First-principles data

| crystal | space group | theory | lowest optical phonon at the zone centre (negative if imaginary) [cm⁻¹] |
|---|---|---|---|
| Ta5As6 | P63/mcm | SevenNet-0 (machine-learned potential) | -65.08 |
| Sc3AlO6 | Cm | MACE-MPA-0+D3(BJ) (machine-learned potential) | 104.4 |
| GaAlAsSb | R3m | GGA-PBEsol | 53.14 |
| Ga7PAs6 | R3 | GGA-PBEsol | 81.23 |